Simulation summary

the gas-phase dissociative electron attachment e⁻ + Li(dmae) → Li + dmae⁻, dmae: 2-dimethylaminoethoxo / CCSD(T)//ωB97X-D3(BJ) (remark: not checked against measurements) / thermodynamic threshold energy at 0 K: 2.55 eV